Computed values

We ran r²SCAN on the bcc-Mo(110)/B1-TiN(001)/bcc-Mo(110) trilayer with 4 atomic layers of TiN (bottom layer first, near-coincidence cell with 7, 5 and 7 surface unit cells, strain no more than 2.6%, twist angles between neighbouring crystals' close-packed directions θ1 = 9°, θ2 = 9°) (remark: an idealized interface) and found that its Q_Bader/A of the lower Mo is 1.1 e/nm², its total Bader net charge of the TiN divided by cross-sectional area is -2.2 e/nm² and its σ_Bader(Mo, top) is 1.1 e/nm². When the bcc Mo(110) / bcc W(110) junction (the lowest in energy of 3 small samples, listed from the bottom up, strained by up to 0.3%, close-packed rows parallel, with about 50% of the atoms exchanged at random between the two interfacial planes) is calculated with r²SCAN (remark: the mixing is imposed, and needn't be stable), the Q_Bader/A of the lower Mo is 1.5 e/nm² and the σ_Bader(W, top) is -1.5 e/nm².